{"formula": "Co₃Rh₃MoTa", "sg": "P6̄m2", "xc": "HSE06 hybrid DFT", "density of states within about 0.4 eV of the Fermi energy [states/eV per atom]": 0.341, "spin polarisation near the Fermi level [%]": -16.26, "maximum spin magnetic moment on a single atom [μ_B]": 1.937}